Calculated properties

Calculations on TaWMo3N5 [P3m1, #156] with PBEsol yield a mass per unit volume of 11.90 g cm⁻³, a mean nearest-neighbour (NN) spacing of 2.162 angstrom, a unit-cell parameter a of 2.864 angstrom, a cell parameter along the c axis of 14.19 angstrom and an average distance from the N site to its 6 nearest neighbors of 2.179 angstrom.
With PBEsol, we obtain for ErReNi4 [F-43m, #216] (remark: doubtful) a mass per unit volume of 12.69 g cm⁻³, a mean nearest-neighbour (NN) spacing of 2.513 angstrom, a unit-cell parameter a of 6.753 angstrom and an average distance from the Ni site to its 6 nearest neighbors of 2.388 angstrom.